DFT results

TiMo3S4Te4 in P3m1, -0.5% uniaxial strain along [11-20] by HSE06+D3(BJ) -> calculated band-gap energy 0.0 eV
InAl₂P₂Sb in I4̄m2, tetragonal by DFT (PBEsol) -> lowest q = 0 optical phonon frequency ν_opt (minus sign if imaginary) 66.11 1/cm
Mn2IrGe in P4/mmm by DFT (PBEsol) -> lowest q = 0 optical phonon frequency ν_opt (minus sign if imaginary) 137.4 1/cm
KB₃S₅ in P1, triclinic, uniaxial [010] strain of +1.2% by HSE06 hybrid DFT (remark: without LO-TO splitting) -> ω_max(Γ) 986 1/cm